amorphous In-Ga oxide (In:Ga = 1:2), 11 O atoms (those within 4 Å of the defect) at an O vacancy (charge 0; the missing O was bonded to 3 Ga; nearest metals Ga at 1.4 Å, Ga at 1.6 Å, Ga at 2.3 Å, In at 3.2 Å and In at 3.7 Å) / DFT (r2SCAN) (remark: not checked against measurements; a learned potential made the glass; includes a lasting rearrangement of the glass) / average defect-induced change in the initial-state O 1s binding energy of the same atoms -0.01 eV
a-GaZnO (Ga:Zn = 2:1), 11 non-hydroxyl O atoms (those within 4 Å of the defect) at interstitial H (charge -1; as a hydroxyl; nearest metals Ga at 2.4 Å, Zn at 2.5 Å, Ga at 2.7 Å, Zn at 2.8 Å and Ga at 2.9 Å) / DFT (r2SCAN) (remark: not checked against measurements; a learned potential made the glass; metals trap two of the electrons; includes a lasting rearrangement of the glass; without the cell's charged background, about 0.2 eV higher per unit of positive charge) / average defect-induced change in the initial-state O 1s binding energy of the same atoms -0.10 eV
InGaZnO<sub>4</sub> quenched into the amorphous state at 270 K ps⁻¹, 15 O atoms (those within 4 Å of the defect) at an O vacancy with one H 2.1 Å away (charge -1; as H on metal; the missing O was bonded to 1 Ga and 3 Zn; the metals nearest to the vacant site are Ga at 1.7 Å, Zn at 1.8 Å, Zn at 2.0 Å, Zn at 2.6 Å and Zn at 2.7 Å) / DFT (r2SCAN) (remark: not checked against measurements; a learned potential made the glass; it may ionize in a larger cell; metals trap two of the electrons, and in HSE06 such forms are almost never as stable as charge +1; includes a lasting rearrangement of the glass; without the cell's charged background, about 0.2 eV higher per unit of positive charge) / average defect-induced change in the initial-state O 1s binding energy of the same atoms -0.07 eV
a-InGaO (In:Ga = 2:1), 16 O atoms (those within 4 Å of the defect) at an O vacancy with one H 2.6 Å away (charge -1; as H on metal; the missing O was bonded to 3 In and 1 Ga; the metals nearest to the vacant site are In at 1.7 Å, Ga at 2.2 Å, In at 2.2 Å, Ga at 2.5 Å and Ga at 3.5 Å) / DFT (r2SCAN) (remark: not checked against measurements; a learned potential made the glass; metals trap two of the electrons, and in HSE06 such forms are almost never as stable as charge +1; without the cell's charged background, about 0.2 eV higher per unit of positive charge) / average defect-induced change in the initial-state O 1s binding energy of the same atoms 0.14 eV
In-Ga-Zn oxide (amorphous, 3:2:1 metal atomic ratio), 17 O atoms (those within 4 Å of the defect) at an O vacancy holding one H (charge -1; as H on metal; the missing O was bonded to 1 In, 2 Ga and 1 Zn; nearest metals Ga at 1.8 Å, In at 1.9 Å, Ga at 2.3 Å, Zn at 2.3 Å and Ga at 3.5 Å) / DFT (r2SCAN) (remark: not checked against measurements; a learned potential made the glass; metals trap two of the electrons, and in HSE06 such forms are almost never as stable as charge +1; without the cell's charged background, about 0.2 eV higher per unit of positive charge) / average defect-induced change in the initial-state O 1s binding energy of the same atoms -0.03 eV
a-In<sub>2</sub>O<sub>3</sub>, 13 O atoms (those within 4 Å of the defect) at an O vacancy holding one H (charge +1; as H on metal; the missing O was bonded to 4 In; nearest metals In at 2.0 Å, In at 2.3 Å, In at 2.4 Å, In at 2.8 Å and In at 4.0 Å) / DFT (r2SCAN) (remark: not checked against measurements; a learned potential made the glass; without the cell's charged background, about 0.2 eV higher per unit of positive charge) / average defect-induced change in the initial-state O 1s binding energy of the same atoms 0.11 eV
In-Ga-Zn oxide (amorphous, 2:3:1 metal atomic ratio), 12 non-hydroxyl O atoms (those within 4 Å of the defect) at interstitial H (charge +1; as a hydroxyl; nearest metals Ga at 2.5 Å, In at 2.6 Å, In at 2.6 Å, In at 2.8 Å and Zn at 3.2 Å) / DFT (r2SCAN) (remark: not checked against measurements; a learned potential made the glass; includes a lasting rearrangement of the glass; without the cell's charged background, about 0.2 eV higher per unit of positive charge) / average defect-induced change in the initial-state O 1s binding energy of the same atoms 0.06 eV
In-Ga-Zn oxide (amorphous, 1:4:1 metal atomic ratio), 13 O atoms (those within 4 Å of the defect) at interstitial H (charge -1; as H on metal; nearest metals Ga at 1.7 Å, Zn at 1.8 Å, Ga at 2.8 Å, Ga at 3.0 Å and Ga at 3.1 Å) / DFT (r2SCAN) (remark: not checked against measurements; a learned potential made the glass; usually not the lowest form at this charge; without the cell's charged background, about 0.2 eV higher per unit of positive charge) / average defect-induced change in the initial-state O 1s binding energy of the same atoms -0.22 eV
amorphous In-Ga-Zn oxide (In:Ga:Zn = 1:1:2), 22 O atoms (those within 4 Å of the defect) at an O vacancy with one H 4.8 Å away (charge -1; as H on metal; the missing O was bonded to 1 In and 2 Zn; the metals nearest to the vacant site are In at 1.4 Å, Zn at 2.0 Å, Zn at 2.5 Å, Zn at 3.1 Å and Zn at 3.3 Å) / DFT (r2SCAN) (remark: not checked against measurements; a learned potential made the glass; metals trap two of the electrons, and in HSE06 such forms are almost never as stable as charge +1; without the cell's charged background, about 0.2 eV higher per unit of positive charge) / average defect-induced change in the initial-state O 1s binding energy of the same atoms -0.15 eV
In-Ga-Zn oxide (amorphous, 3:1:1 metal atomic ratio), 12 O atoms (those within 4 Å of the defect) at interstitial H (charge -1; as H on metal; nearest metals Ga at 1.8 Å, In at 1.9 Å, Zn at 3.0 Å, In at 3.4 Å and In at 3.4 Å) / DFT (r2SCAN) (remark: not checked against measurements; a learned potential made the glass; usually not the lowest form at this charge; without the cell's charged background, about 0.2 eV higher per unit of positive charge) / average defect-induced change in the initial-state O 1s binding energy of the same atoms -0.15 eV